Computed values

Task: estimate the revM06 result for RbLiH2Br2Cl2 in #5.
Answer: alloy formation enthalpy from the I222 parent compounds RbLiH2Cl4 and RbLiH2Br4 -23.21 meV per atom